DFT results

ZrWC2 [Pmm2, orthorhombic] was studied in revTPSS, where its volume equals 11.7 Å³/atom.
HfSi2N4 [Cc, monoclinic] (at a pressure of 2 GPa) was studied in PBEsol, where its lattice constant a equals 6.178 Å, its lattice constant b equals 9.557 Å, its lattice constant c equals 5.667 Å, its density equals 6.579 g/cm³, its mean distance to the nearest neighbour equals 1.758 Å and its shortest distance from N to its first shell of neighbours equals 1.666 Å.
Within PBEsol, MgCu2-type SrAl2 [Fd-3m] (remark: doubtful) is found to have a density of states within about 0.2 eV of the Fermi level of 0.526 states/eV per atom.
Within PBE0@PBE, a sheet of Pt3TeS2Se3 is found to have an ionization energy of 6.41 eV.
Within PBEsol, ordered Sn0.25Ge0.75O2 [Cmmm, orthorhombic] is found to have a lowest optical phonon at the zone centre (negative if imaginary) of 129.9 cm⁻¹.
Within HSE06@PBE, Ga5AlN6 [P31m, trigonal] (under uniaxial strain of -1% in the [11-20] direction) is found to have a calculated band gap of 3.32 eV.
Within PBE, ordered InAs0.5P0.5 [P-4m2, tetragonal] (remark: without LO-TO splitting) is found to have a highest zone-center phonon frequency of 279 cm-1.
Within HSE06@PBE, Ba2ZnTeO6 [Fm-3m, cubic] ((001) in-plane biaxial strain of -1%) is found to have a calculated smallest direct gap of 2.400 eV.